Calculated properties

We ran r²SCAN on HO4RbSe (P212121, orthorhombic) and found that its average on-site force constant of Rb is 33 N/m, its average on-site force constant of H is 187 N/m, its average on-site force constant of Se is 959 N/m and its average on-site force constant of O is 292 N/m. We ran r²SCAN+rVV10 on Rb3CeAc2S6 (C2/m) and found that its average on-site force constant of Rb is 34 N/m, its average on-site force constant of Ce is 122 N/m, its average on-site force constant of Ac is 129 N/m and its average on-site force constant of S is 75 N/m. When antiperovskite IK3O is calculated with r²SCAN+rVV10, the average on-site force constant of K is 35 N/m, the average on-site force constant of O is 64 N/m and the average on-site force constant of I is 26 N/m. We ran r²SCAN+U on bastnäsite (CCeFO3) and found that its average on-site force constant of Ce is 194 N/m, its average on-site force constant of C is 893 N/m, its average on-site force constant of O is 387 N/m and its average on-site force constant of F is 102 N/m. When N6W5 (P63/mcm, hexagonal) is calculated with r²SCAN, the average on-site force constant of W is 533 N/m and the average on-site force constant of N is 292 N/m. When As3Rb2 (Fmmm, orthorhombic) is calculated with r²SCAN+rVV10, the average on-site force constant of Rb is 29 N/m and the average on-site force constant of As is 118 N/m. When α-O7V2Zn2 (C2/c, monoclinic) is calculated with r²SCAN, the average on-site force constant of Zn is 154 N/m, the average on-site force constant of V is 770 N/m and the average on-site force constant of O is 250 N/m. We ran r²SCAN on hexagonal F6GeK2 (P63mc, hexagonal) and found that its average on-site force constant of K is 36 N/m, its average on-site force constant of Ge is 625 N/m and its average on-site force constant of F is 148 N/m. When FeO6PdSb (P-31c, trigonal) is calculated with r²SCAN+U, the average on-site force constant of Fe is 166 N/m, the average on-site force constant of Pd is 645 N/m, the average on-site force constant of Sb is 542 N/m and the average on-site force constant of O is 236 N/m. We ran r²SCAN+U on CoMoO3(SeO3)·H2O (P-1, triclinic) and found that its average on-site force constant of Co is 162 N/m, its average on-site force constant of Mo is 764 N/m, its average on-site force constant of H is 250 N/m, its average on-site force constant of Se is 540 N/m and its average on-site force constant of O is 296 N/m. We ran r²SCAN on N2O3Ti3 (Cmc21, orthorhombic) and found that its average on-site force constant of Ti is 312 N/m, its average on-site force constant of O is 215 N/m and its average on-site force constant of N is 262 N/m. We ran r²SCAN+rVV10 on CH5FO4PSc (P212121, orthorhombic) and found that its average on-site force constant of Sc is 300 N/m, its average on-site force constant of H is 239 N/m, its average on-site force constant of C is 779 N/m, its average on-site force constant of P is 952 N/m, its average on-site force constant of O is 398 N/m and its average on-site force constant of F is 125 N/m. When Cu4Si4Y3 (Immm, orthorhombic) is calculated with r²SCAN, the average on-site force constant of Y is 147 N/m, the average on-site force constant of Cu is 86 N/m and the average on-site force constant of Si is 141 N/m. We ran r²SCAN on O7SrV2Zn (P21/c, monoclinic) and found that its average on-site force constant of Sr is 104 N/m, its average on-site force constant of Zn is 145 N/m, its average on-site force constant of V is 783 N/m and its average on-site force constant of O is 247 N/m. When MgO12V5 (P1, triclinic) is calculated with r²SCAN+U, the average on-site force constant of Mg is 134 N/m, the average on-site force constant of V is 602 N/m and the average on-site force constant of O is 237 N/m. When Rb2PoSe4 (C2/m) is calculated with r²SCAN+rVV10, the average on-site force constant of Rb is 30 N/m, the average on-site force constant of Po is 87 N/m and the average on-site force constant of Se is 89 N/m. We ran r²SCAN on Ir3MgSi7 (R-3c, rhombohedral) and found that its average on-site force constant of Mg is 39 N/m, its average on-site force constant of Ir is 288 N/m and its average on-site force constant of Si is 173 N/m. We ran r²SCAN on GeIrP (Pmn21, orthorhombic) and found that its average on-site force constant of Ir is 306 N/m, its average on-site force constant of Ge is 194 N/m and its average on-site force constant of P is 248 N/m. We ran r²SCAN on CoN2Sr2 (I4/mmm, tetragonal) and found that its average on-site force constant of Sr is 100 N/m, its average on-site force constant of Co is 249 N/m and its average on-site force constant of N is 167 N/m. When BaGa2O6Si (C2/c, monoclinic) is calculated with r²SCAN, the average on-site force constant of Ba is 125 N/m, the average on-site force constant of Ga is 351 N/m, the average on-site force constant of Si is 777 N/m and the average on-site force constant of O is 286 N/m. When CaTe4Y2 (Imma, orthorhombic) is calculated with r²SCAN+rVV10, the average on-site force constant of Ca is 66 N/m, the average on-site force constant of Y is 101 N/m and the average on-site force constant of Te is 82 N/m. We ran r²SCAN on LiSmO2 (P21/c) and found that its average on-site force constant of Li is 86 N/m, its average on-site force constant of Sm is 241 N/m and its average on-site force constant of O is 148 N/m. We ran r²SCAN+rVV10 on InGeTe3 (R-3) and found that its average on-site force constant of In is 70 N/m, its average on-site force constant of Ge is 184 N/m and its average on-site force constant of Te is 90 N/m. We ran r²SCAN on B3V2 (Cmcm, orthorhombic) and found that its average on-site force constant of V is 293 N/m and its average on-site force constant of B is 296 N/m.